Simulation summary

Within LC-ωPBE, PdBi2MnO6 (R3) (remark: not the ground state) is found to have a calculated widest band gap in the vicinity of the Fermi level of 6.797 eV, a calculated highest occupied to lowest unoccupied eigenvalue gap of 6.797 eV and a largest local spin magnetic moment μ_spin of 2.799 μ_B.
A sheet of GaSF (R3m) (3 layers) was studied in rVV10, where its cleavage energy equals 1.02 J/m².